Calculated properties

| formula | space group | case | method | result |
|---|---|---|---|---|
| Co1 O6 Pb2 Te1 | R-3 | - | PBEsol+DMFT at 600 K | DMFT magnetic-ion character of the band-edge states (lesser of the two edge values, 0 if there is no gap or a broad band defines it) 23 %; mean persistent Co moment (DMFT) 2.8 Bohr magnetons |
| As2 Hf1 Ni4 | P4₂/mnm | - | PBEsol+DMFT at 600 K with a fixed double counting | DMFT magnetic-ion character of the band-edge states (lesser of the two edge values, 0 if there is no gap or a broad band defines it) 0.0 % |
| Br6 Cs2 Na1 Ti1 | Fm-3m | double counting: following, kelvin: 600 | PBEsol+DMFT at 600 K | DMFT magnetic-ion character of the band-edge states (lesser of the two edge values, 0 if there is no gap or a broad band defines it) 86 % |
| Na2 O6 Ru1 Ta1 | P2₁/c | j: 0.88, double counting: following, kelvin: 600 | PBEsol+DMFT at 600 K with J = 0.88 eV | DMFT magnetic-ion character of the band-edge states (lesser of the two edge values, 0 if there is no gap or a broad band defines it) 46 % |
| CaFeO3 | P21/m | double counting: following, kelvin: 600 | PBEsol+DMFT at 600 K with no U on the anions | DMFT magnetic-ion character of the band-edge states (lesser of the two edge values, 0 if there is no gap or a broad band defines it) 44 % |
| B2 Mn1 O4 | Pc | double counting: following, kelvin: 600 | PBEsol+DMFT at 600 K | DMFT magnetic-ion character of the band-edge states (lesser of the two edge values, 0 if there is no gap or a broad band defines it) 61 %; mean persistent Mn moment (DMFT) 4.9 Bohr magnetons |
| scacchite (MnCl2) | R-3m | double counting: following, kelvin: 600 | PBEsol+DMFT at 600 K | DMFT magnetic-ion character of the band-edge states (lesser of the two edge values, 0 if there is no gap or a broad band defines it) 51 %; mean persistent Mn moment (DMFT) 4.9 Bohr magnetons |
| As1 Ca1 Fe2 N1 | Cmcm | double counting: fixed, kelvin: 600 | PBEsol+DMFT at 600 K with a fixed double counting | DMFT magnetic-ion character of the band-edge states (lesser of the two edge values, 0 if there is no gap or a broad band defines it) 0.0 % |
| paraelectric hexagonal yttrium manganite | - | - | PBEsol+DMFT at 600 K | DMFT magnetic-ion character of the band-edge states (lesser of the two edge values, 0 if there is no gap or a broad band defines it) 65 %; mean persistent Mn moment (DMFT) 3.9 Bohr magnetons |
| SrCo2H6 | P63/mcm | - | PBEsol+DMFT at 600 K with a fixed double counting | DMFT magnetic-ion character of the band-edge states (lesser of the two edge values, 0 if there is no gap or a broad band defines it) 0.0 % |
| TlMnCl₃ (thallium manganese chloride) | Pnma | - | PBEsol+DMFT at 600 K | DMFT magnetic-ion character of the band-edge states (lesser of the two edge values, 0 if there is no gap or a broad band defines it) 5 %; mean persistent Mn moment (DMFT) 4.9 Bohr magnetons |
| gamma′-TiCo₃ | - | double counting: fixed, kelvin: 600 | PBEsol+DMFT at 600 K with a fixed double counting | DMFT magnetic-ion character of the band-edge states (lesser of the two edge values, 0 if there is no gap or a broad band defines it) 0.0 % |
| Mn1 Ni4 Sc1 | F-43m | double counting: fixed, kelvin: 600 | PBEsol+DMFT at 600 K with a fixed double counting | DMFT magnetic-ion character of the band-edge states (lesser of the two edge values, 0 if there is no gap or a broad band defines it) 0.0 % |
| Co1 Mg1 Zn1 | Imma | - | PBEsol+DMFT at 600 K with a fixed double counting | DMFT magnetic-ion character of the band-edge states (lesser of the two edge values, 0 if there is no gap or a broad band defines it) 0.0 % |
| Ga4 Lu1 V2 | I4/mmm | double counting: fixed, kelvin: 600 | PBEsol+DMFT at 600 K with a fixed double counting | DMFT magnetic-ion character of the band-edge states (lesser of the two edge values, 0 if there is no gap or a broad band defines it) 0.0 % |
| Li2VRhAs2 | P-4m2 | double counting: fixed, kelvin: 600 | PBEsol+DMFT at 600 K with a fixed double counting | DMFT magnetic-ion character of the band-edge states (lesser of the two edge values, 0 if there is no gap or a broad band defines it) 0.0 % |